Calculated properties

r²SCAN run on KLi5Nb6O12 (space group P31m, no. 157) finished: net magnetization = 0.00 μB/atom
r²SCAN+U run on Cs7Mo3O13 (space group P21/m, no. 11) finished: formation energy per atom = -2.08 eV atom⁻¹